GeSiCSn [Cc], at 5 GPa / DFT (r2SCAN) / lattice constant a: 7.400 Å / lattice constant b: 7.402 Å / lattice constant c: 6.089 Å / density: 5.612 g/cm³ / mean distance to the nearest neighbour: 2.092 Å
AlCl₃ (aluminium trichloride) [R3̄], under 4.5 GPa / HSE06+D3 / lattice constant a: 5.761 Å / lattice constant c: 16.33 Å / density: 2.830 g/cm³ / mean distance to the nearest neighbour: 2.286 Å / shortest distance from Cl to its first shell of neighbours: 2.286 Å / longest distance from Cl to its first shell of neighbours: 2.288 Å; vs experiment: AlCl3 (C2/m) at ambient pressure: density 2.44 g/cm³ (288 to 298 K)
Ti3Mo2 [R-3m] / DFT (r2SCAN) / lattice constant a: 4.494 Å / lattice constant c: 13.90 Å / density: 6.878 g/cm³ / mean distance to the nearest neighbour: 2.641 Å / shortest distance from Ti to its first shell of neighbours: 2.672 Å / longest distance from Ti to its first shell of neighbours: 3.209 Å
Li₂MoOF₅ [Cm] / DFT (r2SCAN) / lattice constant a: 4.894 Å / lattice constant b: 8.583 Å / lattice constant c: 4.518 Å / density: 3.865 g/cm³ / mean distance to the nearest neighbour: 1.894 Å / β of the conventional cell: 90.17 °
Ga₂At₃ [I4₁/amd], biaxial ε_∥ = +1.5%, (110) plane / DFT (r2SCAN) / lattice constant a: 6.693 Å / lattice constant c: 17.18 Å / density: 6.645 g/cm³ / mean distance to the nearest neighbour: 3.372 Å / shortest distance from At to its first shell of neighbours: 3.347 Å / strain normal to the (110) plane: -1.417 %
ordered AlAs₀.₈Sb₀.₂ [I4̄], ε_[001] = +1.6%, uniaxial / DFT (r2SCAN) / lattice constant a: 9.084 Å / lattice constant c: 5.870 Å / density: 3.815 g/cm³ / mean distance to the nearest neighbour: 2.484 Å / shortest distance from As to its first shell of neighbours: 2.465 Å / longest distance from As to its first shell of neighbours: 2.479 Å
NbVC [P2₁/m] / DFT (r2SCAN) / lattice constant a: 4.787 Å / lattice constant b: 3.013 Å / lattice constant c: 5.224 Å / density: 6.871 g/cm³ / mean distance to the nearest neighbour: 2.087 Å / β of the conventional cell: 91.32 °
Zr₈AgAuGa₂ [P422] / DFT (r2SCAN) (remark: doubtful: the k-mesh, or the interpolation on it, may be too coarse) / lattice constant a: 6.835 Å / lattice constant c: 5.342 Å / mean distance from Ag to its 2 nearest neighbours: 2.671 Å / mean distance from Au to its 2 nearest neighbours: 2.671 Å
NbAu [Cmme] / DFT-PBEsol / lattice constant a: 3.668 Å / lattice constant b: 4.232 Å / lattice constant c: 8.819 Å / density: 14.06 g/cm³ / mean distance to the nearest neighbour: 2.800 Å
Cd₂Zn₃STe₄ [R3m] / DFT (r2SCAN) / lattice constant a: 4.343 Å / lattice constant c: 53.73 Å / density: 5.470 g/cm³ / mean distance to the nearest neighbour: 2.598 Å
In₂Ga₅AlP₈ [P3m1] / DFT (r2SCAN) / lattice constant a: 3.923 Å / lattice constant c: 25.97 Å / density: 4.093 g/cm³ / mean distance to the nearest neighbour: 2.393 Å
SrAg₅ [F4̄3m], under 1 GPa / DFT (r2SCAN) / lattice constant a: 7.904 Å / density: 8.433 g/cm³ / mean distance to the nearest neighbour: 2.944 Å / shortest distance from Sr to its first shell of neighbours: 3.279 Å / longest distance from Sr to its first shell of neighbours: 3.423 Å / change in volume: -1.374 %; vs experiment: SrAg5 (hexagonal, P6/mmm) at ambient pressure: density 8.16 g/cm³
IrCoCu2Al4 [Cmm2] / DFT (r2SCAN) / lattice constant a: 5.019 Å / lattice constant b: 7.961 Å / lattice constant c: 5.108 Å / density: 7.910 g/cm³ / mean distance to the nearest neighbour: 2.505 Å
Sc₂Zr₂CoNiZn₂ [I4mm], under 2 GPa / DFT (r2SCAN) / lattice constant a: 4.529 Å / lattice constant c: 13.08 Å / density: 6.448 g/cm³ / mean distance to the nearest neighbour: 2.733 Å / shortest distance from Ni to its first shell of neighbours: 2.719 Å / longest distance from Ni to its first shell of neighbours: 2.757 Å
ordered ZnGa₀.₅Al₀.₅ [C2/m], under 8 GPa / DFT (r2SCAN) / lattice constant a: 9.039 Å / lattice constant b: 2.735 Å / lattice constant c: 4.693 Å / density: 6.608 g/cm³ / mean distance to the nearest neighbour: 2.698 Å / shortest distance from Al to its first shell of neighbours: 2.708 Å
YGaAl₃N₅ [Imm2], biaxial ε_∥ = +0.5%, (100) plane / DFT (r2SCAN) / lattice constant a: 3.220 Å / lattice constant b: 3.245 Å / lattice constant c: 23.03 Å / density: 4.273 g/cm³ / mean distance to the nearest neighbour: 1.955 Å / shortest distance from Y to its first shell of neighbours: 2.209 Å